{"formula": "Cs2NiVS4", "sg": "C2/c", "xc": "r²SCAN+rVV10", "mean Bader charge (Cs) [e]": 0.83, "mean Bader charge (Ni) [e]": 0.55, "mean Bader charge (V) [e]": 1.54, "mean Bader charge (S) [e]": -0.94}
{"formula": "NaCuNpSe3", "sg": "Cmcm", "xc": "r²SCAN", "mean Bader charge (Na) [e]": 0.88, "mean Bader charge (Cu) [e]": 0.32, "mean Bader charge (Np) [e]": 1.87, "mean Bader charge (Se) [e]": -1.02}
{"formula": "K3GdAs2S8", "sg": "C2/c", "xc": "r²SCAN+rVV10", "mean Bader charge (K) [e]": 0.84, "mean Bader charge (Gd) [e]": 1.95, "mean Bader charge (As) [e]": 1.21, "mean Bader charge (S) [e]": -0.86}
{"formula": "LaNi6As4", "sg": "P-6m2", "xc": "r²SCAN", "mean Bader charge (La) [e]": 1.47, "mean Bader charge (Ni) [e]": 0.08, "mean Bader charge (As) [e]": -0.48}
{"formula": "nickel chromate (NiCrO4)", "sg": "Cmcm", "xc": "r²SCAN+U", "mean Bader charge (Ni) [e]": 1.44, "mean Bader charge (Cr) [e]": 2.21, "mean Bader charge (O) [e]": -0.91}
{"formula": "SrNi6P2", "sg": "Cmmm", "xc": "r²SCAN", "mean Bader charge (Sr) [e]": 1.44, "mean Bader charge (Ni) [e]": 0.01, "mean Bader charge (P) [e]": -0.75}
{"formula": "Ru2FeSi", "sg": "P4/mmm", "xc": "r²SCAN", "mean Bader charge (Ru) [e]": -0.69, "mean Bader charge (Fe) [e]": 0.61, "mean Bader charge (Si) [e]": 0.77}
{"formula": "C10H28Cl4P4Si", "sg": "P-1", "xc": "r²SCAN+rVV10", "mean Bader charge (Si) [e]": 2.68, "mean Bader charge (C) [e]": -0.78, "mean Bader charge (P) [e]": 1.61, "mean Bader charge (H) [e]": 0.06, "mean Bader charge (Cl) [e]": -0.76}
{"formula": "NiFeTeO6", "sg": "P42nm", "xc": "r²SCAN+U", "mean Bader charge (Ni) [e]": 1.50, "mean Bader charge (Fe) [e]": 2.00, "mean Bader charge (Te) [e]": 3.43, "mean Bader charge (O) [e]": -1.16}
{"formula": "RbMgRhCl6", "sg": "P312", "xc": "r²SCAN+rVV10", "mean Bader charge (Rb) [e]": 0.89, "mean Bader charge (Mg) [e]": 1.73, "mean Bader charge (Rh) [e]": 1.04, "mean Bader charge (Cl) [e]": -0.61}
{"formula": "MgRh2Sb", "sg": "I4/mmm", "xc": "r²SCAN", "mean Bader charge (Mg) [e]": 1.62, "mean Bader charge (Rh) [e]": -0.92, "mean Bader charge (Sb) [e]": 0.22}
{"formula": "DyPtSn", "sg": "P-62m", "xc": "r²SCAN", "mean Bader charge (Dy) [e]": 1.65, "mean Bader charge (Pt) [e]": -1.72, "mean Bader charge (Sn) [e]": 0.07}